{"compound": "Li4AlTaO6", "space_group": "Amm2", "system": "(010)-oriented surface, 15.5 Å thick layer", "method": "GGA-PBEsol", "ionization potential [eV]": 5.1}
{"compound": "ordered Ge0.5Si4.5C", "space_group": "P1", "system": "neutral silicon monovacancy (site 9 of 9), 24-atom supercell", "method": "optB88-vdW", "DOS within ~0.4 eV of EF [states/eV per atom]": 0.216}
{"compound": "Ga3AlN4", "space_group": "Cm", "method": "GGA-PBEsol", "volume per atom [Å³ per atom]": 11}
{"compound": "Ru2HgSi", "space_group": "P4/mmm", "system": "(110)-oriented surface, 6.2 Å thick layer", "method": "GGA-PBEsol", "work function [eV]": 4.8}